crystal	symmetry	system	method	longest center-to-vertex distance in the Be coordination polyhedron [angstrom]	strain perpendicular to the (001) plane [%]
BeLi2SiTe4	P1, No. 1	+4.5% biaxial strain in the (001) plane	DFT (PBEsol)	2.451	-3.437